First-principles data

SiF₂(ads) on Mo(111) | RPBE//rev-vdW-DF2 (remark: the same calculation in rev-vdW-DF2 missed its lab check on binding energies) | harmonic-oscillator adsorption free energy at 10 Pa, 200 °C -1.10 eV | harmonic-oscillator adsorption free energy at 10 Pa, 300 °C -0.84 eV | harmonic-oscillator adsorption free energy at 10 Pa, 400 °C -0.58 eV